HSE06 on r²SCAN geometries predicts that an O atom (neighbours Ga at 1.99 Å (which has 5 O), Zn at 2.03 Å (4 O), Zn at 2.03 Å (4 O), In at 2.22 Å (5 O); 2.44 Å from the defect) at an O vacancy holding one H (charge +1; as H on metal; the missing O was bonded to 3 In and 1 Zn; nearest metals In at 2.0 Å, In at 2.1 Å, Zn at 2.5 Å, In at 2.6 Å and Zn at 3.2 Å) in a-In–Ga–Zn–O with cation ratio In:Ga:Zn = 2:1:3 (remark: such values missed their lab check; a learned potential made the glass; the sign means little, as η is near 1) has a quadrupole coupling C_Q of ¹⁷O of 1.69 MHz and a field-gradient asymmetry η of 0.92.
r²SCAN+rVV10 gives a bilayer of WSiGeN4 (N-Si-N-W-N-Ge-N from the bottom) on WSi2N4 with its upper layer shifted 5/6 of the cell's long diagonal from AbBcBbA AcCbCcA stacking (sites lettered from the bottom, anions in capitals, strained to a common lattice, AbBcBbA BaAcAaB is at 1/3) (remark: not checked against measurements) an energy relative to AbBcBbA BaAcAaB stacking of 65.73 meV per unit cell, an interlayer spacing between the facing atomic planes of 3.296 Å and an electrostatic potential step (vacuum above minus below) of -552.8 mV.
optB88-vdW//rev-vdW-DF2 predicts that the reaction Si3H8* → SiH3SiH2* + SiH3* on Si-terminated CoSi2(111) precovered with 1.3 iPr-amd per nm² (1.49 nm² cell, iPr-amd: N,N'-diisopropylacetamidinate) (remark: not checked against measurements) has a reaction energy (each species adsorbed separately) of -0.97 eV.
r2SCAN gives the Zr_{Si}-B_{Si} associate in quartz (silicon dioxide) (space group P3221, No. 154) (most stable geometry for each charge state) (remark: not checked against measurements) a relaxation volume (charge -1, Fermi level at the valence band top) of 9.4 Å³, a relaxation volume (charge -1, Fermi level at the conduction band bottom) of -5.5 Å³, a slope of the formation energy with tensile biaxial strain in the (001) plane (charge -1, Fermi level at the valence band top) of -53 meV/%, a slope of the formation energy with tensile strain under uniaxial stress along [100] (charge -1, Fermi level at the valence band top, minimum over orientations) of -64 meV/% and a slope of the formation energy with tensile strain under uniaxial stress along [100] (charge -1, Fermi level at the valence band top, maximum over orientations) of 42 meV/%.
r2SCAN gives an O atom (bonded to 1 In and 3 Zn; 3.17 Å from the defect) at interstitial H (charge +1; as a hydroxyl; nearest metals Ga at 2.4 Å, Zn at 2.6 Å, Zn at 2.6 Å, Ga at 2.8 Å and Zn at 3.1 Å) in a-In–Ga–Zn–O with cation ratio In:Ga:Zn = 1:3:6 (remark: such values missed their lab check; a learned potential made the glass; the sign means little, as η is near 1) a quadrupole coupling C_Q of ¹⁷O of 1.60 MHz and a field-gradient asymmetry η of 0.93.
r2SCAN gives Os_{Al} in Ru2Al3 (space group I4/mmm, No. 139) (lowest-energy inequivalent site) (remark: not checked against measurements) a solution energy (against bulk Os and bulk Al) of 2.46 eV.
r2SCAN predicts that Bi on Ge's site next to P on Ge's site in diamond-cubic Ge (space group Fd-3m) (net spin 1 μB at charge +1 and 0 μB at charge 0) (remark: one charge is never the lowest (negative U); it has rearranged away from the named sites; one vibration describes it poorly; such values missed their lab check) has an effective phonon energy (charge +1, along the +1/0 configuration coordinate) of 13 meV and an effective phonon energy (charge 0, along the +1/0 configuration coordinate) of 14 meV.
HSE06 on r²SCAN geometries predicts that an H atom (of a hydroxyl; nearest O at 0.966 and 2.52 Å; its O has In at 2.14 Å (which has 5 O), In at 2.17 Å (6 O)) at interstitial H (charge +1; as a hydroxyl; nearest metals In at 2.8 Å, Zn at 2.8 Å, In at 2.9 Å, Ga at 3.4 Å and In at 3.7 Å) in a-In–Ga–Zn–O with cation ratio In:Ga:Zn = 10:1:1 (remark: such values missed their lab check, which had only other elements; a learned potential made the glass; includes a lasting rearrangement of the glass) has a quadrupole coupling C_Q of ²H of 0.301 MHz and a field-gradient asymmetry η of 0.07.
r2SCAN predicts that an O atom (of a hydroxyl; neighbours Zn at 1.94 Å (which has 4 O), Zn at 2.02 Å (4 O), Zn at 2.12 Å (4 O); H at 0.975 Å; 0.97 Å from the defect) at an O vacancy holding two H (charge +2; as one H on metal and a hydroxyl; the missing O was bonded to 1 Ga and 3 Zn; nearest metals Ga at 1.7 Å, Zn at 2.1 Å, Zn at 2.1 Å, Zn at 2.3 Å and Zn at 3.4 Å) in a-GaZnO (Ga:Zn = 1:5) (remark: such values missed their lab check; a learned potential made the glass) has a quadrupole coupling C_Q of ¹⁷O of -6.10 MHz and a field-gradient asymmetry η of 0.44.
HISS predicts that a vacancy of Si next to interstitial O in 4H-SiC (space group P63mc) (on the hexagonal site of Si, net spin 1 μB at charge +1 and 0 μB at charge 0) (remark: the same atoms are lower as another defect; the spin is unsure; may be a broken-symmetry spin state; the carrier changes its orbital on the way; from an extrapolated curve; such barriers missed their lab check, and real ones can be far lower) has a classical capture barrier from the configuration-coordinate curves (electron capture at charge +1) of 0.46 eV and a classical capture barrier from the configuration-coordinate curves (hole capture at charge 0) of 0.03 eV.
PBEsol predicts that the [01-1] step (for a miscut toward (111)) on the (211) surface of W (tungsten) (space group Im-3m, No. 229) (vicinal (533), 14.6 Å terraces, step height 1 ML, no reconstruction, W site with CN = 7 for r_cut = 3.28 Å) has an outward displacement from the bulk site (normal to the vicinal surface) of -0.26 Å, a mean change in its bond lengths from the bulk of -4.4 % and a centre of its occupied d states (relative to the Fermi level) of -2.14 eV.
r2SCAN predicts that an O atom (bonded to 2 In and 1 Zn; to 3 In without the defect; 1.56 Å from the defect) at interstitial H (charge -1; as a hydroxyl; nearest metals In at 2.6 Å, In at 2.7 Å, In at 2.7 Å, In at 3.0 Å and In at 3.1 Å) in amorphous In-Zn oxide (In:Zn = 5:1) (remark: not checked against measurements; a learned potential made the glass; it may ionize in a larger cell; metals trap two of the electrons, and in HSE06 such forms are almost never as stable as charge +1; includes a lasting rearrangement of the glass; without the cell's charged background, about 0.2 eV higher per unit of positive charge; with the core hole its sign may differ) has an initial-state O 1s binding-energy shift (relative to its element's mean in the defect-free film) of -0.43 eV and an initial-state O 1s binding-energy shift (relative to the same atom without the defect) of -0.21 eV.
r²SCAN ΔSCF on r²SCAN+rVV10 geometries predicts that an F atom (bonded to W, and to Zr of the surface; one of 3 alike) of intact adsorbed WF6 on pristine monoclinic ZrO2(-111) (surface coverage 0.75 nm⁻²) (remark: not checked against measurements; at best metastable, as a reacted form is lower) has a core-level F 1s binding-energy shift (relative to F bonded to W in gaseous WF6) of -2.49 eV, an initial-state part of the F 1s shift (relative to F bonded to W in gaseous WF6) of -1.16 eV and a final-state (screening) part of the F 1s shift (relative to F bonded to W in gaseous WF6) of -1.33 eV.
r2SCAN predicts that an O atom (bonded to 3 In and 1 Zn; 3.23 Å from the defect) at an O vacancy (charge +2; the missing O was bonded to 3 In; nearest metals In at 1.9 Å, In at 2.2 Å, In at 2.5 Å, In at 3.0 Å and In at 3.2 Å) in a-InZnO (In:Zn = 2:1) (remark: such values missed their lab check; a learned potential made the glass) has a quadrupole coupling C_Q of ¹⁷O of -3.76 MHz and a field-gradient asymmetry η of 0.78.
r2SCAN predicts that the Hf_{Ga}-Fe_{Ga} associate in beta-gallium(III) oxide (most stable geometry for each charge state) (remark: the supercell may bias an open shell's anisotropy; not checked against measurements) has a slope of the formation energy with tensile biaxial strain in the (001) plane (charge +1, Fermi level at the valence band top) of -145 meV/% and a slope of the formation energy with tensile strain under uniaxial stress along [100] (charge +1, Fermi level at the valence band top) of -27 meV/%.
RPBE//rev-vdW-DF2 predicts that Al(CH3)3 adsorbed on Al/Ni-terminated NiAl(110) precovered with 3.0 Me-amd per nm² (1.64 nm² cell, Me-amd: N,N'-dimethylacetamidinate) (remark: the same calculation in rev-vdW-DF2 missed its lab check on clean surfaces; the clean surface's cell may differ in width; it binds differently on the clean surface) has a change in adsorption energy from the clean surface (positive if weaker) of 0.28 eV.